DFT results

Within DFT (r2SCAN), an O atom (bonded to 4 In; 3.81 Å from the defect) at an O vacancy (charge 0; the missing O was bonded to 1 In, 1 Ga and 1 Zn; nearest metals Zn at 1.7 Å, In at 1.8 Å, Ga at 2.4 Å, Zn at 2.9 Å and In at 3.2 Å) in amorphous 2:1:2 indium-gallium-zinc oxide (remark: such values missed their lab check; a learned potential made the glass) is found to have a C_Q(¹⁷O) of -3.01 MHz and an EFG tensor asymmetry of 0.69.
An O atom (bonded to 1 In and 2 Ga; 3.20 Å from the defect) at an O vacancy (charge 0; the missing O was bonded to 2 Ga and 2 Zn; nearest metals Ga at 1.5 Å, Zn at 1.8 Å, Zn at 1.9 Å, Ga at 2.4 Å and Zn at 3.5 Å) in amorphous InGaZnO4 (cooled at 3 K/ps) was studied in LAK on r2SCAN geometries (remark: such values missed their lab check; a learned potential made the glass), where its C_Q(¹⁷O) equals 4.61 MHz.
An O atom (neighbours Ga at 1.88 Å (which has 3 O), Zn at 1.96 Å (4 O), In at 2.24 Å (5 O), Zn at 2.31 Å (4 O); 2.24 Å from the defect) at an O vacancy (charge 0; the missing O was bonded to 2 In, 1 Ga and 1 Zn; nearest metals Ga at 1.5 Å, In at 1.9 Å, Zn at 2.0 Å, In at 2.6 Å and Ga at 3.0 Å) in amorphous 3:1:2 indium-gallium-zinc oxide was studied in DFT (r2SCAN) (remark: such values missed their lab check; a learned potential made the glass), where its C_Q(¹⁷O) equals -3.20 MHz and its EFG tensor asymmetry equals 0.73.
Within HSE06 on r2SCAN geometries, an O atom (bonded to 2 In and 2 Zn; 2.59 Å from the defect) at an O vacancy holding one H (charge +1; as H on metal; the missing O was bonded to 4 In; nearest metals In at 2.1 Å, In at 2.2 Å, In at 2.8 Å, Zn at 3.2 Å and In at 3.2 Å) in a-In-Zn-O (cation ratio In:Zn = 1:1) (remark: such values missed their lab check; a learned potential made the glass; includes a lasting rearrangement of the glass) is found to have a C_Q(¹⁷O) of -3.64 MHz.
An O atom (bonded to 2 Ga; 1.63 Å from the defect) at interstitial H (charge +1; as a hydroxyl; nearest metals Ga at 2.4 Å, Ga at 2.4 Å, Ga at 2.7 Å, Ga at 2.7 Å and Ga at 2.7 Å) in glassy Ga2O3 was studied in LAK on r2SCAN geometries (remark: such values missed their lab check; a learned potential made the glass), where its C_Q(¹⁷O) equals -4.94 MHz.
Within DFT (r2SCAN), an O atom (bonded to 3 Ga; 3.87 Å from the defect) at an O vacancy (charge +2; the missing O was bonded to 3 In; nearest metals In at 2.3 Å, In at 2.5 Å, In at 2.7 Å, Ga at 3.3 Å and Ga at 3.9 Å) in amorphous 1:2:1 indium-gallium-zinc oxide (remark: such values missed their lab check; a learned potential made the glass) is found to have a C_Q(¹⁷O) of 5.78 MHz and an EFG tensor asymmetry of 0.34.
Within r2SCAN with semicore states, an O atom (bonded to 3 In at 2.04 to 2.09 Å) in amorphous 1:1:2 indium-gallium-zinc oxide (defect-free, quenched sample 5) (remark: such values missed their lab check; a learned potential made the glass) is found to have a C_Q(¹⁷O) of 6.10 MHz.
An O atom (neighbours Ga at 1.86 Å (which has 4 O), In at 2.09 Å (6 O), In at 2.15 Å (6 O); 3.41 Å from the defect) at an O vacancy (charge +2; the missing O was bonded to 3 In and 1 Ga; nearest metals In at 2.4 Å, In at 2.4 Å, In at 2.7 Å, Ga at 3.0 Å and Ga at 3.5 Å) in amorphous In-Ga oxide (In:Ga = 3:1) was studied in LAK on r2SCAN geometries (remark: such values missed their lab check; a learned potential made the glass; includes a lasting rearrangement of the glass), where its C_Q(¹⁷O) equals 3.23 MHz and its EFG tensor asymmetry equals 0.69.
An O atom (bonded to 4 In at 2.13 to 2.30 Å) in amorphous In-Ga-Zn oxide (In:Ga:Zn = 4:1:1) (defect-free, quenched sample 3) was studied in DFT (r2SCAN) (remark: such values missed their lab check; a learned potential made the glass), where its C_Q(¹⁷O) equals -2.44 MHz and its EFG tensor asymmetry equals 0.89.
Within LAK on r2SCAN geometries, an O atom (bonded to 4 Zn; 2.62 Å from the defect) at interstitial H (charge +1; as a hydroxyl; nearest metals Zn at 2.3 Å, Zn at 2.4 Å, Zn at 2.4 Å, Zn at 2.6 Å and Zn at 2.6 Å) in amorphous In-Zn oxide (In:Zn = 1:3) (remark: such values missed their lab check; a learned potential made the glass) is found to have a C_Q(¹⁷O) of 1.77 MHz.
Within DFT (r2SCAN), an O atom (bonded to 1 Ga and 2 Zn; 2.92 Å from the defect) at an O vacancy holding one H (charge -1; as H on metal; the missing O was bonded to 2 Ga and 1 Zn; nearest metals Ga at 1.6 Å, Ga at 1.7 Å, Zn at 2.1 Å, Zn at 2.6 Å and Zn at 3.5 Å) in a-Ga-Zn-O (cation ratio Ga:Zn = 1:2) (remark: such values missed their lab check; a learned potential made the glass; metals trap two of the electrons, and in HSE06 such forms are almost never as stable as charge +1) is found to have a C_Q(¹⁷O) of 5.40 MHz and an EFG tensor asymmetry of 0.30.
An O atom (bonded to 3 Ga; to 4 Ga without the defect; 2.96 Å from the defect) at interstitial H (charge +1; as a hydroxyl; nearest metals Ga at 2.5 Å, Ga at 2.6 Å, In at 2.7 Å, Ga at 2.7 Å and In at 2.9 Å) in amorphous In-Ga oxide (In:Ga = 1:2) was studied in DFT (r2SCAN) (remark: such values missed their lab check; a learned potential made the glass; includes a lasting rearrangement of the glass), where its C_Q(¹⁷O) equals 4.34 MHz and its EFG tensor asymmetry equals 0.28.